calcium chloride (CaCl2) in Pca21, no. 29 by r2SCAN, an upper bound → stabilisation energy of the polar phase relative to the non-polar reference -10.2 meV atom⁻¹